Within r²SCAN, a freestanding sheet of hafnium diselenide is found to have an ionization potential (IP) of 5.94 eV.
A freestanding sheet of boron nitride was studied in HSEsol, where its ionization potential (IP) equals 6.68 eV.
Within GGA-PBEsol, a freestanding sheet of ordered AlTe0.5Se0.5 (remark: doubtful) is found to have an ionization potential (IP) of 5.21 eV.
A freestanding sheet of tungsten diselenide (cell parameters taken from WS2) was studied in HSE06@PBE, where its ionization potential (IP) equals 5.14 eV.
Within GGA-PBE, a freestanding sheet of ordered AlSe0.5S0.5 is found to have an ionization potential (IP) of 5.97 eV.
Within HSE06@PBE, a sheet of ZnTeO4 (on the lattice of ZnWO4) is found to have an ionization potential (IP) of 9.39 eV.
A sheet of GeBi2Te4 was studied in GGA-PBEsol (remark: doubtful), where its ionization potential (IP) equals 4.68 eV.
Within r2SCAN+rVV10, a freestanding sheet of ZrSSe (cell parameters taken from SnSSe) (remark: doubtful) is found to have an ionization potential (IP) of 6.37 eV.
Within HSE06, a freestanding sheet of molybdenum disulfide (isotropic in-plane strain of -0.8%) is found to have an ionization potential (IP) of 6.33 eV.
A freestanding sheet of ZrPtS2Te2 was studied in RPBE (remark: doubtful), where its ionization potential (IP) equals 4.46 eV.
Within GGA-PBE, a freestanding sheet of BiSb3Se6 (remark: doubtful: the cells may differ in a second way, such as a distortion that only some of them made, so their differences needn't come from the stated change) is found to have an ionization potential (IP) of 5.17 eV.
Within GGA-PBEsol, a sheet of Bi2SbAsSe3Te3 (-1% biaxial strain in its plane) (remark: doubtful) is found to have an ionization potential (IP) of 5.40 eV.
Within GGA-PBEsol, a freestanding sheet of HfSSe is found to have an ionization potential (IP) of 5.70 eV.
A freestanding sheet of tungsten dioxide was studied in GGA-PBE, where its ionization potential (IP) equals 6.67 eV.
A freestanding sheet of BiGe2SbS5 (cell parameters taken from InGe2SbS5) was studied in HSE06@PBE (remark: doubtful), where its ionization potential (IP) equals 5.61 eV.
Within r²SCAN, a freestanding sheet of copper tungsten sulfide (isotropic in-plane strain of +4%) is found to have an ionization potential (IP) of 5.92 eV.